First-principles data

[VF5(H2O)]⁻ anion in water, six-coordinate octahedral, total spin 1/2
functional: ωB97M-V/SMD//B3LYP-D4 with no outer waters
IAO charge on V: 1.72 e
mean IAO partial charge on the F ligands: -0.57 e
net IAO charge on the coordinated water molecule: 0.15 e
q_IAO(most positive H): 0.436 e
Nα − Nβ on V: 0.95